{"formula": "trigonal GaAlNAs", "sg": "P3m1, #156", "case": "at p = 6 GPa", "xc": "GGA-PBEsol", "intrinsic resistivity at 300 K [μΩ·cm]": 37.2}
{"formula": "Mg3PtGa3Ge2", "sg": "P-62m", "xc": "r2SCAN meta-GGA", "intrinsic resistivity at 300 K [μΩ·cm]": 14.7}